DFT results

When an isolated sheet of F2O6P2Ti (P-3m1) (1-layer-thick film) is calculated with mTASK, the theoretical energy band gap is 3.62 eV.
We ran r2SCAN on CoFe3MnNiPd2 (C2/m) and found that its theoretical energy band gap is 0.00 eV.
We ran HSE06 on the Cu2HfIn(110) surface (Fm-3m) (4.5 Å thick) and found that its theoretical energy band gap is 0.00 eV.
When CuFe3Sc2 (P6_3/mmc) is calculated with HSE06, the theoretical energy band gap is 0.00 eV.
When the Al3Cu2(11-20) surface (P-3m1) (8.2 Å thick) is calculated with r2SCAN+D4, the theoretical energy band gap is 0.00 eV.
When an isolated sheet of S2SnZn (Cm) (3L) is calculated with r2SCAN+D3(BJ), the theoretical energy band gap is 1.97 eV.
We ran HSE06 on the Ga3Y4Zn(010) surface (Imm2) (8.6 Å thick) and found that its theoretical energy band gap is 0.00 eV.
When C15b HfNi5 is calculated with r2SCAN, the theoretical energy band gap is 0.00 eV.
When the (100) surface of BaIrPtGa2 (P4/nmm) (8.7 Å film) is calculated with r2SCAN-L, the theoretical energy band gap is 0.00 eV.
When the Bi2Hg(10-11) surface (P-3m1) (9.4 Å thick) is calculated with HSE06, the theoretical energy band gap is 0.00 eV.
We ran LDA on the GaPdU(10-10) surface (P-62m) (11.7 Å thick) and found that its theoretical energy band gap is 0.00 eV.
We ran PBEsol on CScSnZr (P-6m2) and found that its theoretical energy band gap is 0.00 eV.
When IrSiZr (Pnma) is calculated with HSE06, the theoretical energy band gap is 0.00 eV. Experiment gives it a band gap of 0 eV (C37 (Co2Si type), a metal, no gap).
When a (110)-cut slab of Al3MgRu2 (roughly 9 angstroms thick, using the ordered phase's crystallographic axes, outermost aluminum atoms replaced by gallium) is calculated with r2SCAN, the theoretical energy band gap is 0.00 eV.
We ran HSE06 on MgSrZn2 (R-3m) and found that its theoretical energy band gap is 0.00 eV.
When ordered Zn0.25Mg0.75S (Fmm2) is calculated with HSE06, the theoretical energy band gap is 4.19 eV.